DFT results

Formula & Space group & System & Method & E_f [eV atom⁻¹] & measured \\
\hline
monoclinic Ge₂Se₃ & P2₁/c & - & optB86b-vdW & -0.17 & - \\
Te2Se & P63mc & - & r²SCAN+rVV10 & 0.04 & - \\
Ruddlesden–Popper Sr₄Ti₃O₁₀ & - & - & r²SCAN & -3.43 & - \\
SrTh2Te5 & I4/mcm & - & r²SCAN+rVV10 & -1.54 & - \\
rhombohedral YCu₄P₂ & R-3m & - & r²SCAN & -0.56 & - \\
monoclinic La₃Nb₈O₂₄ & C2/m & - & r²SCAN & -3.15 & - \\
S & C2/c & - & HSE06+D3 & 0.03 & S (monoclinic β, P21/c): formation enthalpy 0.3 kJ/mol (relative to rhombic sulfur) \\
tetragonal InSn₂I₅ & I4/mcm & - & r²SCAN+rVV10 & -0.51 & - \\
rhombohedral Ac₂Ga₂Te & R-3m & - & r²SCAN+D4 & -1.22 & - \\
tetragonal Cs₃Sn₂I₇ & I4/mmm & - & PBE0 & -1.15 & - \\
Ta3VSe6 & P6322 & - & r²SCAN+rVV10 & -1.02 & - \\
cristobalite-type boron arsenate & - & - & r²SCAN & -1.81 & - \\
monoclinic InSn₂S₄ & C2/m & - & r²SCAN+rVV10 & -0.52 & - \\
tetragonal CaCdSi₂P₄ & I-4 & - & r²SCAN & -0.48 & - \\
triclinic Ta₂Te₉ & P-1 & - & r²SCAN+rVV10 & -0.24 & - \\
hexagonal ThScSn & P6₃/mmc & - & r²SCAN & -0.59 & - \\
rhombohedral Cs₆VF₁₂ & R-3 & - & r²SCAN & -2.78 & - \\
wurtzite-stannite Cu2ZnGeS4 & Pmn21 & - & r²SCAN+rVV10 & -0.56 & - \\
monoclinic Cu₂CdSnTeS₃ & Cm & - & HSE06 & -0.46 & - \\
Cs2RuO4 & Pnma & - & r²SCAN & -1.51 & - \\
Al2GeTe & I-42d & - & HSE06 & -0.28 & - \\
monoclinic rubidium ditungstate & P2₁/c & - & r²SCAN+U & -2.31 & - \\
AuCu3-type ScIn₃ & - & - & r²SCAN+rVV10 & -0.41 & - \\
rhombohedral Pd₄Ga₃Ge & R3 & - & r²SCAN & -0.58 & - \\
orthorhombic NiPdSn₂ & Pmc2₁ & - & r²SCAN & -0.31 & - \\
ThOS & P4/nmm & - & r²SCAN & -3.36 & - \\
orthorhombic HoPt₂Si & Pnma & - & r²SCAN & -1.27 & - \\
body-centered orthorhombic beryllium dihydride & - & - & r²SCAN & -0.09 & BeH2 (phase not stated): formation enthalpy -4.6 kcal/mol (298.15 K) \\
hexagonal ScPtAl & P-62m & - & r²SCAN & -1.20 & - \\
orthorhombic YCoSn & Pnma & no spin & r²SCAN & -0.42 & - \\
monazite-type strontium selenate & - & - & r²SCAN & -1.86 & formation enthalpy -1143 kJ/mol (298 K) \\
Ca3Ag2Zn2P4 & P-3m1 & - & HSE06 & -0.78 & - \\